crystal; symmetry; theory; mean atomic volume [A^3/atom]
Mg3AsN; P63/mmc; r2SCAN; 15.5